When the initial uptake of bis(acetylacetonato)dicarbonylruthenium after the inhibitor (dimethylamino)trimethylsilane (100 Pa; a layer with a one-molecule gap in each cell wherever it stays) on pair of bare Ru(0001) and, as its reference, amorphous SiO$_2$ with 4.1 OH/nm² (gas-phase precursor at a pressure of 10 Pa) is calculated with transition-state theory on optB88-vdW//r2SCAN+rVV10 (no better than guessing on published processes) (remark: r2SCAN+rVV10 missed its lab check on sticking probabilities; first steps on ideal surfaces, not a film's selectivity; one patch of a glass that a learned potential made; the slab has a lower form; this approach missed its lab check on selectivity; uptake on Ru(0001) may be too high; uptake on SiO2 is rough), the log10 of the uptake rate on Ru(0001) over that on SiO2 (150 °C) is 14.5 and the log10 of the uptake rate on Ru(0001) over that on SiO2 (250 °C) is 13.2.